* H_i near SiO₂ on polar-face 4H-SiC (model 3), 3.1 Å into the amorphous SiO2 from interface 1, the Si face, (0001), of 4H-SiC against SiO2, bonded to 1 O at charge +1, bonded to 1 Si at charge -1: HISS (remark: one site in one model; its rebonding leaves an atom further out short of a bond; the defect moves or rebonds away from this site; its depth differs with its charge; the same calculation in HSE06 missed its lab check) effective correlation energy U for defect charge q = 0 -0.36 eV